Calculations on Ni$_6$PtPd$_3$ in #8 (Cm order with 41% unlike pairs) with DFT-HSE06 yield a net magnetization of 0.75 μB per atom.

Calculations on La2Rh4FeBi3 in P-4m2 with PET-OMat-S (machine-learned potential) (remark: not the ground state; without LO-TO splitting) yield a highest phonon wavenumber at q = 0 (without LO–TO splitting) of 206 cm^-1.

With DFT-r2SCAN, we obtain for PtLa$_4$SeS$_2$ in #74 (Imma order with 46% unlike pairs) a heat of formation of -2.07 eV/atom.

With SevenNet-0 (machine-learned potential), we obtain for V3NbFe2 in P4/mmm (remark: doubtful: it relaxed to a cell whose proportions differ from the given one's by over 8%) a C$_{44}$ of 25.76 GPa, a Poisson's ratio (Hill) of 0.433, a longitudinal sound velocity v$_l$ (polycrystalline) of 5.405 km/s, a transverse elastic wave velocity in the polycrystal of 1.853 km/s and a Debye characteristic temperature from elastic data of 265.3 K.

With SCAN, we obtain for CsHS in #11 (on the lattice of CsHSe) a m$_h$* (harmonic average over directions) of 1.449 m0.

With DFT-PBEsol, we obtain for GaIn4AsBi4 in R3m a DOS within ~0.2 eV of E$_F$ of 0.167 states/eV per atom.

Calculations on AgScCs$_2$Cl$_6$ in #225 with DFT-r2SCAN yield a heat of formation of -2.09 eV/atom.

With HSE12s, we obtain for Ga$_4$Hg$_3$PdBa$_2$ in #115 (on the lattice of Ba2PdAu3Ga4) a calculated energy gap of 0.00 eV.

Calculations on BiAuMg in #194 with DFT-PBEsol yield a calculated energy gap of 0.00 eV.

Calculations on Co$_6$IrCu$_2$Ru$_6$ in #8 (+1.6% uniaxial strain along [001]) with DFT-r2SCAN (remark: not the ground state) yield an atomic volume of 12.8 Å^3/atom.

Calculations on CrCs$_2$ClBr$_5$ in #107 (+2.4% biaxial strain in the (001) plane) with LAK yield a DOS within ~0.2 eV of E$_F$ of 1.133 states/eV per atom, a near-E$_F$ spin polarization of 72.69 % and a largest on-site spin moment of 2.920 μ_B.

Calculations on GaFeMn$_6$O$_2$ in #225 with MS-B86bl yield an atomic volume of 12.3 Å^3/atom.